Compound, System, Theory, Remark, ΔG of the reactant complex vs. separated reactants (25 °C) [kJ mol⁻¹], Gibbs free energy of activation for Sc–O bond cleavage at 25 °C relative to the separated reactants [kJ mol⁻¹], ΔG(separated reactants → product complex) at 25 °C [kJ mol⁻¹]
Sc-O hydrolysis step in acidic wet etching of Sc₂O₃ (modeled by the Sc(OH)₂(H₂O)-OSc(OH)₂(H₂O) cluster) with aqueous H₃O⁺, "3 further explicit waters, etchant at 1 mol/L, hydrolysis", PBE0-D3(BJ)/SMD//B3LYP-D4, "this method missed its lab check; includes the metal's uptake of water; the metal may hold too few waters; forms with a further bridge, which can be much lower, were left out", -98.0, -45.6, -55.9